MnZnGa4O8 in F-43m, -2% biaxial strain in the (111) plane by DFT-PBEsol => magnetic moment per atom 0.36 Bohr magnetons per atom
TiNb15 in Pm-3m, No. 221 by DFT-PBEsol (remark: without LO-TO splitting) => highest Γ-point phonon frequency 222 cm-1
MoCo4Cu in I422, No. 97 by WC => computed VBM–CBM gap 0.00 eV
Ta2AuAl in I4/mmm, No. 139 by rSCAN => electronic DOS in a window of about ±0.2 eV centered on the Fermi energy 0.506 states/eV per atom, mean magnitude of the group velocity on the Fermi surface 5.138 10⁵ m/s
AuHg4 in I4/mmm, No. 139 by DFT (LDA) => computed VBM–CBM gap 0.00 eV
lithium persulfide in P63/mmc, No. 194 by CAM-B3LYP => computed VBM–CBM gap 5.21 eV
CrWN2 in Cm, No. 8 by DFT (r2SCAN) => electronic DOS in a window of about ±0.4 eV centered on the Fermi energy 0.360 states/eV per atom, largest single-site spin moment (m_max) 2.903 μB
CoRuP2 in P21/m, No. 11 by MACE-MPA-0 (machine-learned potential) => cell volume per atom 12.7 A^3/atom
BrI in Cmcm, No. 63, under biaxial strain of -3% in the (001) plane by DFT (LDA) (remark: doubtful) => hole conductivity effective mass (directional harmonic mean) 1.634 m_e
Ni2AgIn2 in P3m1, No. 156 by MACE-MPA-0 (machine-learned potential) => formation energy per atom -0.07 eV atom⁻¹
SrMnSO6 in P312, No. 149 by hybrid DFT (HSE06) => formation energy per atom -1.74 eV atom⁻¹
RbMg4PAs2 in P4/mmm, No. 123 by DFT-PBEsol => cell volume per atom 24.9 A^3/atom